A full inhibitor layer of thiophene (bound by thiophene → C4H4S*) on clean (110) surface of tungsten (1.48 nm² slab cell, inhibitor loading 2.7 molecules/nm²) was studied in r²SCAN+rVV10 (remark: this method missed its lab check on layers' densities and losses), where its mean reaction energy per molecule equals -4.30 eV and its reaction energy of putting back the most weakly held molecule equals -3.44 eV. Within HSE06 on r²SCAN geometries, an O atom (bonded to 2 In and 1 Ga; 2.79 Å from the defect) at an O vacancy holding two H (charge +2; as one H on metal and a hydroxyl; the missing O was bonded to 1 In, 1 Ga and 2 Zn; nearest metals Ga at 1.7 Å, Zn at 2.1 Å, Zn at 2.3 Å, In at 2.8 Å and Ga at 3.5 Å) in amorphous oxide with a metal composition of In:Ga:Zn = 1:3:2 (remark: such values missed their lab check; a learned potential made the glass) is found to have a quadrupole coupling C_Q of ¹⁷O of 5.65 MHz. Within r²SCAN-D4//ωB97X-D3(BJ), the gas-phase ion-pair formation e⁻ + AsMe2(SMe) → AsMe2⁺ + SMe⁻ + e⁻ (remark: not checked against measurements) is found to have a thermochemical threshold energy at 0 K of 8.77 eV. Within RPBE//rev-vdW-DF2, the surface reaction N2H4(ads) → 2 NH2(ads) on Mo(110) with (CH3)3CN preadsorbed at a coverage of 1.7 nm⁻² (slab cell with a surface area of 1.75 nm²) (remark: the clean surface's cell may differ in width) is found to have an energy of the transition state less that on the clean surface, both relative to the gas of 0.07 eV. the gas-phase ligand exchange Pt(CH3)2(cod) + Si2H6 → PtH(CH3)(cod) + CH3SiH2SiH3 (cod: 1,5-cyclooctadiene) was studied in ωB97M-V//ωB97X-D3(BJ) (remark: not checked against measurements; part of the path wasn't followed, so the barrier may be higher), where its transition-state enthalpy at 298 K (relative to the separated reactants, singlet path, step 2 of 2) equals 51.4 kJ/mol. Within RPBE, B2 PdAl (remark: not checked against measurements) is found to have an electron-phonon coupling constant λ of 0.447, a transport electron-phonon coupling constant λ_tr of 0.532 and a logarithmic average phonon energy ω_log of 12.9 meV. the decomposition of adsorbed Ru(CH3CH(CH2)CH3)F4 into adsorbed RuF4 and adsorbed CH3CH(CH2)CH3 on the Al-terminated (100) surface of RuAl was studied in optB88-vdW//rev-vdW-DF2 (remark: this method puts whole depositions too far uphill), where its reaction energy (each species adsorbed separately) equals -0.32 eV. A free-standing [111] NW (diameter 0.44 nm) of RhAl in Pm-3m (6 atoms/cell, cell formula Al3Rh3) was studied in RPBE on rescaled r²SCAN geometries (remark: its moments gain little, and may vanish with more k-points), where its density of states at the Fermi level equals 1.26 states/(eV atom). Within ωB97M-V/SMD//B3LYP-D4, the third transition state in the aqueous cleavage of the Si-O bond of Si(OSiH3)2(OH)-OSiH3 (a cluster model of SiO2) by water (helped by ethylenediamine) (3 further explicit waters, etchant at 1 mol/L, associative path; at this point: Si-O breaks) is found to have a Si-O Wiberg bond order (bond to the leaving group) of 0.20, an intrinsic atomic orbital charge on the central Si of 1.87 e and an intrinsic atomic orbital charge on the leaving O of -1.02 e. SiH3N(CH3)2* dissociation to SiH2N(CH3)2* and H* on the Ni/Si-terminated NiSi(111) surface with 2.6 preadsorbed Si atoms per nm² (slab cell with a surface area of 1.16 nm²) was studied in harmonic transition-state theory on optB88-vdW//rev-vdW-DF2 (remark: the same calculation in rev-vdW-DF2 missed its lab check on clean surfaces' barriers; the saddle is mainly another motion than the bond's breaking; may be too fast, as any rise to the separated fragments isn't counted), where its log10 of the forward rate constant in s⁻¹ (200 °C) equals 7.5, its log10 of the forward rate constant in s⁻¹ (300 °C) equals 8.4, its log10 of the forward rate constant in s⁻¹ (400 °C) equals 9.0 and its log10 of the reaction probability per collision from the gas (300 °C) equals -2.0. Within RPBE on r²SCAN geometries, Ir on W's site in amorphous W36Si14N50 (mean over sites) (remark: not checked against measurements; a learned potential made the glass; the glass settled further at some sites) is found to have a substitution energy (against bulk Ir and bulk W) of 0.22 eV. wurtzite GaN with Mg on 16.7% of the cation sites and Zr on 16.7% of the cation sites ((0001) film at 0% biaxial strain, one quasi-random Ga32Mg8Zr8N48 cell) was studied in r²SCAN+rVV10 (remark: not checked against measurements), where its static permittivity perpendicular to c (at fixed strain) equals 10.71 and its static permittivity along c (at fixed strain) equals 13.51. the gas-phase dissociation W(CO)3(PH3)⁺ → W(CO)2(PH3)⁺ + CO was studied in ωB97M-V//ωB97X-D3(BJ) (remark: not checked against measurements; far from the other functionals; a ground state's spin is unsure), where its dissociation energy at 0 K equals 1.89 eV. The initial uptake of tricarbonyl(trimethylenemethane)ruthenium with no inhibitor on bare Ir(111) vs. a-SiO2 (4.1 OH/nm²) (precursor supplied at 10 Pa) was studied in transition-state theory on r²SCAN+rVV10 (no better than guessing on published processes) (remark: this method missed its lab check on sticking probabilities; first steps on ideal surfaces, not a film's selectivity; one patch of a glass that a learned potential made; the reference surface relaxed to a lower form; the slab has a lower form; this approach missed its lab check on selectivity; uptake on Ir(111) may be too high), where its log10 of the uptake rate on Ir(111) over that on SiO2 (150 °C) equals 7.6. Within PBE0-D3(BJ)//ωB97X-D3(BJ), the polar dissociation of an isolated SiF2Br molecule to SiFBr⁺ and F⁻ by electron impact (remark: not checked against measurements) is found to have a thermochemical threshold energy at 0 K of 11.10 eV. the reaction Ti(C2H4)I3* → TiI3* + C2H4* on Al-terminated γ-TiAl(110) was studied in rev-vdW-DF2, where its Ti-C distance in the transition state (breaking bond) equals 3.88 Å, its magnitude of the transition state's imaginary frequency (rigid slab) equals 39 cm-1, its net Bader charge on the adsorbate in the transition state equals -2.06 e and its zero-point correction to the forward barrier equals -0.02 eV. Within PBEsol on rescaled r²SCAN geometries, a free-standing 1.76 nm thick (11-20) film of Ru in P63/mmc (13 atomic layers, 300 K, current along [0001]) (remark: not checked against measurements; functionals differ widely on its moments) is found to have a ballistic conductance per width (Fermi level shifted by -0.2 eV) of 27.5 G₀/nm, a ballistic conductance per width (Fermi level shifted by -0.1 eV) of 25.8 G₀/nm, a ballistic conductance per width (Fermi level shifted by +0.1 eV) of 25.1 G₀/nm and a ballistic conductance per width (Fermi level shifted by +0.2 eV) of 26.5 G₀/nm. Within DFT (r2SCAN), Zr at the coincidence interface of Cu(111) with bcc Ta(110) (one solute atom per 0.78 nm², matched at 14:10 surface cells, rotated by 10.2°, Ta strained by 3.1% and -2.7%) (remark: not checked against measurements; an idealized interface, with no sites tried inside the Ta; the conductor would break within itself first) is found to have a free-surface segregation energy from a substitutional site in bulk Cu (negative if bound) (solute on the Cu fracture surface) of -0.35 eV. gaseous V(NMe2)4⁺ (singlet, cation of: tetrakis(dimethylamido)vanadium) was studied in ωB97X-D3(BJ), where its zero-point energy equals 9.047 eV. Within optB88-vdW//rev-vdW-DF2, the reaction cyclo[CH(SiH3)CHCHCHCH]* → cyclo[CH(SiH2)CHCHCHCH]* + H* on Si-terminated CoSi2(111) (remark: the same calculation in rev-vdW-DF2 missed its lab check; DFT didn't follow the whole path) is found to have an activation barrier from the adsorbed reactant of 0.81 eV and an energy of the transition state relative to the gas-phase reactant of 0.00 eV. Within DFT (r2SCAN), copper in place of an nickel atom in amorphous Zr61Ni39 (mean value over the sites sampled) (remark: this method missed its lab check; a learned potential made the glass; only 2 sites gave a value; sites were chosen for an easy hop of the host's atom) is found to have an activation energy of the vacancy hop relative to Ni's own (barrier difference less binding) of -0.04 eV. wurtzite AlN containing 16.7 at.% yttrium relative to total cations (film orientation (0001), -3% biaxial strain, Al40Y8N48 simulation cell, one quasi-random structure) was studied in DFT (r2SCAN) (remark: the same calculation in r2SCAN+rVV10 missed its lab check), where its electromechanical coupling kt² equals 3.6 %. Within transition-state theory with Eckart tunneling on ωB97M-V//ωB97X-D3(BJ), the gas-phase ligand exchange Pt(MeCp)(CH3)3 + SiH2Cl2 → PtH(MeCp)(CH3)2 + SiHCl2CH3 (remark: not checked against measurements; part of the path wasn't followed, so the barrier may be higher) is found to have a log10 of the reaction probability per collision (100 °C, high-pressure limit) of -28.0, a log10 of the reaction probability per collision (200 °C, high-pressure limit) of -23.6, a log10 of the reaction probability per collision (300 °C, high-pressure limit) of -20.6 and a log10 of the reaction probability per collision (400 °C, high-pressure limit) of -18.5. Within RPBE on r²SCAN geometries, one impact of a neutral 15 eV Ar atom on Si(100)-(2×1), with one Br on each dimer atom (incident along the normal, on a line that passes 0.93 Å from Br 2.1 Å above the top and 0.70 Å from Si at the top, slab at 0 K, at the moment of the greatest force on the projectile) (remark: not checked against measurements; one trajectory, not a mean) is found to have a potential energy (relative to the slab at rest and the projectile far away) of 8.62 eV. Within r²SCAN on HSE06 geometries, a vacancy of La next to a vacancy of O in hexagonal La2O3 in P-3m1 (charge -2, spin 1/2, on the O site with 4 La at a mean 2.39 Å, about Cs symmetry, nucleus: O with 4 La at 2.34 to 2.42 Å, 2.34 Å from the atom with the most spin, mean of 2 alike) is found to have a quadrupole coupling eQVzz/h of ¹⁷O of -0.50 MHz and a net spin on the atom (in its Voronoi cell) of 0.055 electrons. the Si(OSiH3) + H⁻ channel of DEA to gaseous SiH(OSiH3) was studied in CCSD(T)//ωB97X-D3(BJ) (remark: not checked against measurements), where its thermochemical threshold energy at 0 K equals 2.43 eV. Within binary-encounter-Bethe (BEB) theory on Hartree-Fock orbitals with an ωB97M-V threshold, gaseous BMe(NH2)2 (name: diamino(methyl)borane) (remark: not checked against measurements) is found to have a total electron-impact ionization cross section at 70 eV of 9.84 Å², a total electron-impact ionization cross section at 100 eV of 9.66 Å², a total electron-impact ionization cross section at 200 eV of 7.74 Å², a total electron-impact ionization cross section at 500 eV of 4.57 Å² and a total electron-impact ionization cross section at 1000 eV of 2.78 Å². Within optB88-vdW//r²SCAN+rVV10, the reaction Ru(chd)(CO)3 → RuC8H7O2* + H* + CO* (in which further bonds part too; Ru(chd)(CO)3 = tricarbonyl(1,3-cyclohexadiene)ruthenium) on bare Cu(111) (0.88 nm² cell) (remark: r2SCAN+rVV10 missed its lab check on barriers; a lower, reacted state exists) is found to have an activation barrier (from the adsorbed state) of 1.34 eV. One HF molecule in organosilicate glass (SiCOH) with one methyl group to three Si (modelled as Si30C10O55H30) was studied in transition-state theory on rev-vdW-DF2 on r²SCAN+rVV10 geometries (remark: not checked against measurements; the glass is a bond-switching model; uncertain by an order of magnitude or more; a real film may be far more permeable; in some cells a lower path may be missing, or the gas only turns or shifts at the saddle), where its log10 of the permeability in mol/(m s Pa) (dilute gas, 200 °C, median over 5 cells) equals -12.9 and its log10 of the permeability in mol/(m s Pa) (dilute gas, 400 °C, median over 5 cells) equals -13.0. Within PBEsol (partly with r²SCAN force constants) + T-matrix and Boltzmann transport, O on P's site in zinc-blende BP in F-43m (charge -1, O relaxed off the site, no free-carrier scattering, 1e20 defects/cm³) (remark: the same calculation in r2SCAN missed its lab check on dopants that give free carriers; from a small supercell, whose images affect the defect strongly) is found to have a mean phonon-defect scattering rate (1.5 THz) of 0.28 ns⁻¹, a mean phonon-defect scattering rate (2 THz) of 0.98 ns⁻¹, a mean phonon-defect scattering rate (3 THz) of 7.1 ns⁻¹, a mean phonon-defect scattering rate (4 THz) of 48 ns⁻¹, a mean phonon-defect scattering rate (6 THz) of 150 ns⁻¹ and a mean phonon-defect scattering rate (8 THz) of 110 ns⁻¹. the gas-phase dissociative ionization e⁻ + Ti(NEtMe) → Ti + NEtMe⁺ (rearranged) + 2 e⁻ was studied in CCSD(T)//ωB97X-D3(BJ) (remark: not checked against measurements; a ground state's spin is unsure), where its thermochemical threshold energy at 0 K equals 8.05 eV. Within RPBE, an isolated Rh adatom at a close-packed step of the Rh(100) surface (remark: the same calculation in r2SCAN+rVV10 missed its lab check on metal adatoms) is found to have an adsorption energy at the step's foot, from the free atom (negative if bound) of -4.719 eV.